Q: What does rev-vdW-DF2 give for AlI₃ on Al-terminated γ-TiAl(110) with 17.5 F nm⁻² preadsorbed (1.37 nm² surface supercell) (remark: the surface itself rearranges; the layer rearranges into a higher form than its reference, and a lower one may exist; it may split as it lands; the layer has a lower arrangement that the search missed; the search may have missed a lower arrangement of the layer; may include a further rebuilding of the surface)?
A: The net atoms-in-molecules (AIM) charge of the adsorbate is 0.17 e, the Δφ on adsorption is 0.10 eV and the wavenumber of the stiffest harmonic adsorbate mode is 421 cm^-1.

Q: What does r2SCAN+rVV10 give for O3 adsorbed on hydroxylated tetragonal SrTiO3(001), SrO-ended, with 3.3 OH that bridge two Sr and 3.3 lattice OH per nm² (coverage 0.83 per nm², intact) (remark: the gap nearly closes, so it's sensitive to the cell and method; the real surface's reconstruction is left out; the surface is metastable, as it has a lower form; at best metastable, as a reacted form is lower in r2SCAN+rVV10)?
A: The net QTAIM charge of the adsorbate is -0.59 e, the adsorption-induced change in vacuum level, ΔE_vac is 0.49 eV and the absolute Hirshfeld spin moment of the adsorbate is 0.58 Bohr magnetons.

Task: estimate the rev-vdW-DF2 result for Ir(100) with adsorbed cyclo-C(CH₂CH₂)CHCHCHCH.
Answer: net atoms-in-molecules (AIM) charge of the adsorbate -0.23 e, ΔWF on adsorption, 1.19 nm² per adsorbate -1.10 eV and wavenumber of the stiffest harmonic adsorbate mode 3063 cm^-1

Task: estimate the rev-vdW-DF2 result for atomic F on PtSi(011) (axes b < a < c, Si-terminated) already carrying 5.7 F per square nanometre (1.58 nm² surface supercell) (remark: the surface itself rearranges; the layer rearranges into a lower form than its reference).
Answer: net atoms-in-molecules (AIM) charge of the adsorbate -0.84 e, Δφ on adsorption 0.04 eV and wavenumber of the stiffest harmonic adsorbate mode 676 cm^-1

Q: What does rev-vdW-DF2 give for CH3CHI adsorbed on Mo(110) precovered with 2.9 (CH3)3CN per nm² (1.75 nm² cell)?
A: The net atoms-in-molecules (AIM) charge of the adsorbate is -0.43 e, the Δφ on adsorption is 0.16 eV and the wavenumber of the stiffest harmonic adsorbate mode is 2987 cm^-1.

Task: estimate the rev-vdW-DF2 result for CH₄* on Si-terminated C54-TiSi₂(111) with 10.3 preadsorbed CH₃* per nm² (1.36 nm² surface supercell) (remark: the surface itself rearranges; the layer rearranges into a lower form than its reference; the layer has a lower arrangement that the search missed; may include a further rebuilding of the surface).
Answer: net atoms-in-molecules (AIM) charge of the adsorbate -0.01 e, Δφ on adsorption -0.02 eV and wavenumber of the stiffest harmonic adsorbate mode 3059 cm^-1

Task: estimate the r2SCAN+rVV10 result for aminated m-HfO₂(001) (3.8 bridging NH₂, 3.8 bridging OH per nm²) with adsorbed XeF₂ (0.95 intact molecules per nm²) (remark: the surface is metastable, as it has a lower form; at best metastable, as a reacted form is lower in r2SCAN+rVV10).
Answer: net QTAIM charge of the adsorbate -0.04 e and adsorption-induced change in vacuum level, ΔE_vac -0.18 eV

Task: estimate the rev-vdW-DF2 result for SiH₃N(CH₃)₂ adsorbate on Ni/Si-terminated NiSi(111) with a preadsorbed iPr-dad density of 0.6 nm⁻² (1.54 nm² cell, iPr-dad: 1,4-diisopropyl-1,4-diazabutadiene) (remark: an adsorbed state may be short-lived).
Answer: net atoms-in-molecules (AIM) charge of the adsorbate -0.61 e, Δφ on adsorption -0.29 eV and wavenumber of the stiffest harmonic adsorbate mode 3011 cm^-1

Q: What does r2SCAN+rVV10 give for MoCl₅ adsorbed on GaN(0001) with NH₂ on 3/4 of the top Ga atoms and NH₃ on the remaining 1/4 (0.95 intact molecules per nm²) (remark: the gap nearly closes, so it's sensitive to the cell and method; the slab has an unscreened polarization field)?
A: The net QTAIM charge of the adsorbate is -0.20 e, the adsorption-induced change in vacuum level, ΔE_vac is 0.22 eV and the absolute Hirshfeld spin moment of the adsorbate is 1.16 Bohr magnetons.

Task: estimate the r2SCAN+rVV10 result for HNMe2 adsorbed on α-quartz SiO2(0001) with 9.7 F per nm² (coverage 0.70 per nm², intact).
Answer: net QTAIM charge of the adsorbate 0.09 e and adsorption-induced change in vacuum level, ΔE_vac -0.97 eV

Task: estimate the rev-vdW-DF2 result for AlH3(N(CH3)3) adsorbed on Al/Sc-terminated Al3Sc(111) precovered with 2.5 acac per nm² (2.03 nm² cell, acac: acetylacetonate) (remark: it may split as it lands).
Answer: net atoms-in-molecules (AIM) charge of the adsorbate -0.55 e, Δφ on adsorption -0.65 eV and wavenumber of the stiffest harmonic adsorbate mode 3067 cm^-1

Q: What does rev-vdW-DF2 give for Al(CH₃)₃I adsorbate on D0₂₃-type ZrAl₃(110), Al termination (remark: an adsorbate has partly split)?
A: The net atoms-in-molecules (AIM) charge of the adsorbate is -0.79 e, the ΔWF on adsorption, 1.47 nm² per adsorbate is 0.23 eV and the wavenumber of the stiffest harmonic adsorbate mode is 3008 cm^-1.